Computed values

diaspore-type ScO(OH) by r²SCAN+rVV10 → energy of formation -2.86 eV per atom [experiment: ScO(OH) (orthorhombic): formation enthalpy -1093.3 kJ/mol, or -2.8328 eV/atom (298 K)]
Zr15N16 (P-1) by DFT (r2SCAN) → energy of formation -1.91 eV per atom
ZrTiB2 (Amm2) by DFT (r2SCAN) → energy of formation -0.77 eV per atom
Nb6IrGa (Pm-3) by DFT (r2SCAN) → energy of formation -0.38 eV per atom
SrMn2As2 (I4/mmm) by DFT (r2SCAN) → energy of formation -0.92 eV per atom
IrZnIn (P42/mmc) by DFT (r2SCAN) → energy of formation -0.29 eV per atom
cubic ZrO2 (Fm-3m) by r²SCAN+rVV10 → energy of formation -3.77 eV per atom [experiment: ZrO2 (phase not stated): formation enthalpy -1097.5 kJ/mol (single crystal, 298.15 K, combustion calorimetry)]
CoAl4 (Cmmm) by MS2 → energy of formation -0.19 eV per atom [experiment: CoAl4 (phase not stated): formation enthalpy -38.5 kcal/mol (298 K)]
BaY2MgO5 (Immm) by r²SCAN+rVV10 → energy of formation -3.50 eV per atom
LiPH2S2 (C2/m) by r²SCAN+D4 → energy of formation -0.55 eV per atom
SmInO3 (Pnma) by DFT (r2SCAN) → energy of formation -2.79 eV per atom
La3Pd6Ga2 (Im-3m) by DFT (r2SCAN) → energy of formation -0.84 eV per atom